First-principles data

HSE06 predicts that ScAlO₃ (scandium orthoaluminate) (R3̄, No. 148) (lattice fixed to that of GaAlO₃) has a calculated band gap of 6.67 eV. HSE06 predicts that B2 La1 N2 Pt2 Y1 (P4mm, No. 99) has a calculated band gap of 0.00 eV. HSE06 predicts that Ge2 La1 Pd1 Si1 (I4mm, No. 107) (ε_biax = -1% in the (100) plane) has a calculated band gap of 0.00 eV. HSE06 gives KGaS2 (C2/c) a calculated band gap of 4.24 eV. r2SCAN predicts that P1 V1 Zr1 (I4/mmm, No. 139) has a calculated band gap of 0.00 eV. HSE12s predicts that LaScCS (R3m) (on the lattice of YScCS) has a calculated band gap of 0.51 eV. LDA predicts that Hf1 N2 Sc2 (R3̄m, No. 166) has a calculated band gap of 0.00 eV. PBE0+SOC gives Cl2 Fr3 H1 (P3̄m1, No. 164) a calculated band gap of 4.31 eV.